Computed values

Task: estimate the r2SCAN+rVV10 with HSE06 band edges result for tetragonal titanium trialuminide (001)/cubic sodium bromide (100) (remark: this method failed a lab check: a barrier's change between two metals on one substrate).
Answer: n-type barrier height 1.87 eV and p-type barrier height 3.47 eV